DFT results

amorphous In-Ga-Zn oxide (In:Ga:Zn = 3:2:1), In atom (bonded to 5 O and 1 H; to 6 O without the defect; 1.95 Å from the defect) at interstitial H (charge -1; as H on metal; nearest metals Ga at 1.8 Å, In at 2.0 Å, Zn at 2.4 Å, In at 2.5 Å and Ga at 2.8 Å) by r2SCAN meta-GGA (remark: not checked against measurements; a learned potential made the glass; usually not the lowest form at this charge; includes a lasting rearrangement of the glass; without the cell's charged background, about 0.2 eV higher per unit of positive charge; with the core hole its sign may differ) -> initial-state In 1s binding-energy shift (relative to its element's mean in the defect-free film) 0.09 eV, initial-state In 1s binding-energy shift (relative to the same atom without the defect) 0.22 eV
the gas-phase reaction SiH2I2 → SiHI2 + H by a collision-limit estimate on ωB97M-V//PBE0-D3(BJ) (remark: not checked against measurements) -> log10 of an upper bound on the high-pressure rate constant in s⁻¹ (200 °C) -23.2, log10 of an upper bound on the high-pressure rate constant in s⁻¹ (300 °C) -16.2, log10 of an upper bound on the high-pressure rate constant in s⁻¹ (400 °C) -11.2